Calculated properties

α-quartz SiO2, sodium-nitrogen pair (Na_i–N_O), charge +1, spin 1/2, about C1 symmetry, nucleus: Si with 3 O at 1.59 to 1.63 Å and 1 N at 1.72 Å, 1.72 Å from the atom with the most spin by r2SCAN on HSE06 geometries → net spin on the atom (in its Voronoi cell) 0.002 electrons
4H-SiC (#186), silicon-site tantalum (Ta_Si), 4H polytype, charge -1, spin 1, on the quasi-cubic site of Si, about C3v symmetry, nucleus: Si with 4 C at 1.84 to 1.92 Å, 2.89 Å from the atom with the most spin, mean of 3 alike by r2SCAN on HSE06 geometries → net spin on the atom (in its Voronoi cell) 0.053 electrons
hexagonal La2O3 (P-3m1), Hf on La's site next to interstitial H, charge -1, spin 1/2, about Cs symmetry, nucleus: La with 7 O at 2.32 to 2.79 Å, 3.86 Å from the atom with the most spin, mean of 2 alike by hybrid DFT (HSE06) (remark: a lower, rearranged state exists; the cell is far too small for this state) → net spin on the atom (in its Voronoi cell) 0.005 electrons, net d spin on the atom (in its PAW sphere) 0.003 electrons, net f spin on the atom (in its PAW sphere) 0.002 electrons
wurtzite GaN (P63mc), Sc on Ga's site next to interstitial F, charge 0, spin 1/2, about Cs symmetry, nucleus: Sc with 1 F at 1.94 Å and 4 N at 2.04 to 2.46 Å, part of the defect, 3.12 Å from the atom with the most spin by hybrid DFT (HSE06) (remark: this charge is never the stable one) → net spin on the atom (in its Voronoi cell) -0.002 electrons, net s spin on the atom (in its PAW sphere) -0.001 electrons, net d spin on the atom (in its PAW sphere) -0.003 electrons
zinc-blende GaP, vacancy-sulfur pair (V_Ga–S_P), charge -1, spin 1/2, about Cs symmetry, nucleus: P with 4 Ga at 2.36 to 2.38 Å, 3.95 Å from the atom with the most spin, mean of 2 alike by hybrid DFT (HSE06) → net spin on the atom (in its Voronoi cell) 0.022 electrons, net s spin on the atom (in its PAW sphere) 0.001 electrons, net p spin on the atom (in its PAW sphere) 0.013 electrons
diamond cubic Si, chromium-zinc pair (Cr_i–Zn_Si), charge +1, spin 3/2, about C3v symmetry, nucleus: Si with 4 Si at 2.34 to 2.40 Å and 1 Cr at 2.57 Å, 2.57 Å from the atom with the most spin, mean of 3 alike by hybrid DFT (HSE06) (remark: may be spin-contaminated) → net spin on the atom (in its Voronoi cell) 0.048 electrons, net s spin on the atom (in its PAW sphere) -0.002 electrons, net p spin on the atom (in its PAW sphere) 0.007 electrons, net d spin on the atom (in its PAW sphere) 0.005 electrons
monoclinic HfO2 (#14), sulfur-fluorine pair (S_O–F_O), charge 0, spin 1/2, on the O site with 3 Hf at a mean 2.08 Å and the O site with 3 Hf at a mean 2.08 Å, about C1 symmetry, nucleus: F with 3 Hf at 2.14 to 2.30 Å, part of the defect, 2.3 Å from the atom with the most spin by PBEsol on HSE06 geometries (remark: this charge is never the stable one) → net spin on the atom (in its Voronoi cell) 0.041 electrons
rutile TiO2, titanium-site technetium (Tc_Ti), charge +2, spin 1/2, about C2 symmetry, nucleus: Ti with 6 O at 1.93 to 2.07 Å, 3.63 Å from the atom with the most spin, mean of 4 alike by DD-PBE0 on HSE06 geometries → net spin on the atom (in its Voronoi cell) 0.008 electrons
diamond-cubic Ge (#227), platinum at a substitutional site (Pt_Ge), at the measured lattice, charge -1, spin 1/2, about Cs symmetry, nucleus: Pt with 4 Ge at 2.37 to 2.39 Å, part of the defect and with the most spin by r2SCAN on HSE06 geometries (remark: sensitive to the k-mesh) → net spin on the atom (in its Voronoi cell) 0.236 electrons
cubic diamond (C), niobium at a substitutional site (Nb_C), charge -1, spin 1, about Td symmetry, nucleus: Nb with 12 C at 1.90 to 2.59 Å, part of the defect and with the most spin by DD-PBE0 on HSE06 geometries → net spin on the atom (in its Voronoi cell) 1.225 electrons
zinc-blende SiGe (F-43m), Sn on Ge's site next to a vacancy of Si, an ordered alloy, charge +1, spin 1/2, about Cs symmetry, nucleus: Sn with 3 Si at 2.68 to 2.71 Å, part of the defect, 3.21 Å from the atom with the most spin by r2SCAN on HSE06 geometries (remark: sensitive to the k-mesh) → net spin on the atom (in its Voronoi cell) -0.013 electrons
m-ZrO2, vacancy-chlorine pair (V_O–Cl_O), charge +2, spin 1/2, on the O site with 3 Zr at a mean 2.09 Å and the O site with 3 Zr at a mean 2.09 Å, about C1 symmetry, nucleus: Zr with 6 O at 2.03 to 2.28 Å, 3.48 Å from the atom with the most spin by hybrid DFT (HSE06) → net spin on the atom (in its Voronoi cell) 0.225 electrons, net s spin on the atom (in its PAW sphere) 0.019 electrons, net p spin on the atom (in its PAW sphere) 0.006 electrons, net d spin on the atom (in its PAW sphere) 0.089 electrons, net f spin on the atom (in its PAW sphere) 0.001 electrons
zinc-blende GaAs (#216), gallium-site palladium (Pd_Ga), charge 0, spin 3/2, about Td symmetry, nucleus: Pd with 4 As at 2.45 to 2.46 Å, part of the defect and with the most spin by DD-PBE0 on HSE06 geometries (remark: the ground state is unsure) → net spin on the atom (in its Voronoi cell) 0.812 electrons
cubic Y2O3 (Ia-3), F on O's site next to F on O's site, charge -1, spin 1/2, about C1 symmetry, nucleus: F with 4 Y at 2.33 to 2.42 Å, 1 F at 2.49 Å and 4 O at 2.58 to 2.65 Å, part of the defect, 4.5 Å from the atom with the most spin by r2SCAN on HSE06 geometries → net spin on the atom (in its Voronoi cell) 0.000 electrons
zircon (ZrSiO4), oxygen divacancy (V_O–V_O), charge -3, spin 1/2, about C1 symmetry, nucleus: Zr with 6 O at 2.20 to 2.68 Å and 1 Zr at 3.09 Å, with the most spin by hybrid DFT (HSE06) → net spin on the atom (in its Voronoi cell) 0.565 electrons, net s spin on the atom (in its PAW sphere) 0.040 electrons, net d spin on the atom (in its PAW sphere) 0.376 electrons, net f spin on the atom (in its PAW sphere) 0.001 electrons
zircon-type HfSiO4, titanium-fluorine pair (Ti_Hf–F_O), charge 0, spin 1/2, about Cs symmetry, nucleus: Hf with 8 O at 2.11 to 2.27 Å, 3.57 Å from the atom with the most spin by r2SCAN on HSE06 geometries → net spin on the atom (in its Voronoi cell) 0.004 electrons
rutile GeO2 (P42/mnm), Tc on Ge's site, charge +2, spin 1/2, about D2h symmetry, nucleus: Ge with 6 O at 1.85 to 1.99 Å, 3.5 Å from the atom with the most spin, mean of 4 alike by DD-PBE0 on HSE06 geometries → net spin on the atom (in its Voronoi cell) 0.004 electrons
rutile SnO2 (P42/mnm), Nb on Sn's site next to Zn on Sn's site, charge +1, spin 1, about C1 symmetry, nucleus: Sn with 6 O at 2.01 to 2.17 Å, 2.17 Å from the atom with the most spin, mean of 2 alike by DD-PBE0 on HSE06 geometries → net spin on the atom (in its Voronoi cell) -0.006 electrons
β-Si3N4 (P63/m), interstitial Ir, charge +2, spin 1/2, about Ci symmetry, nucleus: Si with 4 N at 1.70 to 1.78 Å, 2.84 Å from the atom with the most spin, mean of 2 alike by hybrid DFT (HSE06) → net spin on the atom (in its Voronoi cell) -0.001 electrons, net p spin on the atom (in its PAW sphere) -0.001 electrons
tetragonal SrTiO3 (I4/mcm), Rh on Ti's site, charge 0, spin 1/2, about C1 symmetry, nucleus: Rh with 6 O at 1.93 to 2.01 Å, part of the defect and with the most spin by DD-PBE0 on HSE06 geometries (remark: some of the distortion may be the host's own) → net spin on the atom (in its Voronoi cell) 0.632 electrons
zinc-blende InP, hydrogen-vacancy pair (H_i–V_P), charge +1, spin 1/2, about Cs symmetry, nucleus: In with 4 P at 2.56 to 2.57 Å, 4.26 Å from the atom with the most spin by hybrid DFT (HSE06) (remark: this charge is never the stable one) → net spin on the atom (in its Voronoi cell) 0.015 electrons, net s spin on the atom (in its PAW sphere) 0.005 electrons, net p spin on the atom (in its PAW sphere) 0.008 electrons, net d spin on the atom (in its PAW sphere) 0.003 electrons
wurtzite AlN (#186), aluminum-site nickel (Ni_Al), charge -1, spin 1, about Cs symmetry, nucleus: Ni with 4 N at 2.01 to 2.03 Å, part of the defect and with the most spin by DD-PBE0 on HSE06 geometries → net spin on the atom (in its Voronoi cell) 1.707 electrons
alpha-Al2O3, zinc-carbon pair (Zn_Al–C_Al), charge +2, spin 1, about C1 symmetry, nucleus: Zn with 5 O at 1.92 to 2.12 Å, part of the defect, 1.96 Å from the atom with the most spin by DD-PBE0 on HSE06 geometries → net spin on the atom (in its Voronoi cell) 0.013 electrons
HfZrO4 (#7), nitrogen-lanthanum pair (N_O–La_Hf), polar orthorhombic phase, Hf and Zr in alternate (001) planes, charge +1, spin 1/2, on the O site with 2 Hf and 2 Zr at a mean 2.19 Å, about C1 symmetry, nucleus: La with 7 O at 2.27 to 2.77 Å and 1 N at 2.64 Å, part of the defect, 2.64 Å from the atom with the most spin by DD-PBE0 on HSE06 geometries (remark: this charge is never the stable one) → net spin on the atom (in its Voronoi cell) 0.003 electrons
beta-Ga2O3, tin-lithium pair (Sn_Ga–Li_Ga), charge +1, spin 1, on the Ga site with 4 O at a mean 1.84 Å and the Ga site with 6 O at a mean 2.00 Å, about Cs symmetry, nucleus: Ga with 4 O at 1.81 to 1.89 Å, 1.89 Å from the atom with the most spin, mean of 2 alike by hybrid DFT (HSE06) → net spin on the atom (in its Voronoi cell) -0.006 electrons, net s spin on the atom (in its PAW sphere) -0.005 electrons, net p spin on the atom (in its PAW sphere) -0.010 electrons, net d spin on the atom (in its PAW sphere) 0.005 electrons